Simulation summary

formula, case, functional, remark, C-H bond length (charge state 0) [Å], harmonic C-H stretch wavenumber (charge state 0) [cm-1], anharmonic C-H stretch wavenumber (charge state 0) [cm-1], harmonic C-D stretch wavenumber (charge state 0) [cm-1], anharmonic C-D stretch wavenumber (charge state 0) [cm-1]
•C≡Si3 center with H added close to the SiO₂/4H-SiC{0001} interface of model 3, "0.9 Å into the 4H-SiC from interface 2, the C face, (000-1), of 4H-SiC against SiO2", DFT (r2SCAN), one site in one model; this method missed its lab check, 1.100, 2996, 2876, 2200, 2134